Simulation summary

We ran band alignment (HSE06, as a correction to r²SCAN+rVV10) on a (110) slab of B3 MgS and found that its limiting barrier from GaAs by HSE06 is 1.20 eV, its barrier for holes from GaAs by HSE06 at the most stable face is 1.94 eV and its barrier for electrons from GaAs by HSE06 at the most stable face is 1.20 eV.

When a (001) slab of Ti3CaBa2O9 (P4/mmm) is calculated with band alignment (HSE06, as a correction to r²SCAN+rVV10) (remark: from the mean of two faces 3.3 eV apart; about 0.5 eV more on a face of like energy; the crystal distorts in a learned potential), the limiting barrier from GaAs by HSE06 is -0.09 eV.

When a (100) slab of TbCl2F (C2/c) is calculated with band alignment (HSE06, as a correction to r²SCAN+rVV10) (remark: 4f levels left out), the limiting barrier from GaAs by HSE06 is 1.22 eV, the barrier for holes from GaAs by HSE06 at the most stable face is 3.61 eV and the barrier for electrons from GaAs by HSE06 at the most stable face is 1.22 eV.

When a (101) slab of AlCd2AgSe4 (I-42m) is calculated with band alignment (HSE06, as a correction to r²SCAN+rVV10), the limiting barrier from GaAs by HSE06 is -0.58 eV, the barrier for holes from GaAs by HSE06 at the most stable face is 0.99 eV and the barrier for electrons from GaAs by HSE06 at the most stable face is -0.58 eV.

We ran band alignment (HSE06, as a correction to r²SCAN+rVV10) on a (10-14) slab of TbKS2 (R-3m) (remark: 4f levels left out) and found that its limiting barrier from GaAs by HSE06 is 0.14 eV, its barrier for holes from GaAs by HSE06 at the most stable face is 0.14 eV and its barrier for electrons from GaAs by HSE06 at the most stable face is 1.59 eV.

We ran band alignment (HSE06, as a correction to r²SCAN+rVV10) on a (110) slab of cubic ZnS and found that its limiting barrier from GaAs by HSE06 is 0.50 eV, its barrier for holes from GaAs by HSE06 at the most stable face is 1.47 eV and its barrier for electrons from GaAs by HSE06 at the most stable face is 0.50 eV.

When a (31-1) slab of V3Ca2O8 (C2/m) is calculated with band alignment (HSE06, as a correction to r²SCAN+rVV10), the limiting barrier from GaAs by HSE06 is -0.04 eV, the barrier for holes from GaAs by HSE06 at the most stable face is 1.00 eV and the barrier for electrons from GaAs by HSE06 at the most stable face is -0.04 eV.

We ran band alignment (HSE06, as a correction to r²SCAN+rVV10) on a (001) slab of TbIBr2 (C2/m) (remark: 4f levels left out) and found that its limiting barrier from GaAs by HSE06 is 0.43 eV, its barrier for holes from GaAs by HSE06 at the most stable face is 2.23 eV and its barrier for electrons from GaAs by HSE06 at the most stable face is 0.43 eV.

We ran band alignment (HSE06, as a correction to r²SCAN+rVV10) on a (001) slab of stannite-type SnZnAg2S4 and found that its limiting barrier from GaAs by HSE06 is -0.35 eV, its barrier for holes from GaAs by HSE06 at the most stable face is 0.25 eV and its barrier for electrons from GaAs by HSE06 at the most stable face is -0.35 eV.

We ran band alignment (HSE06, as a correction to r²SCAN+U+rVV10) on a (100) slab of MoNiSr2O6 (I4/m) (remark: about 0.6 eV less on a face of like energy) and found that its limiting barrier from GaAs by HSE06 is 0.33 eV.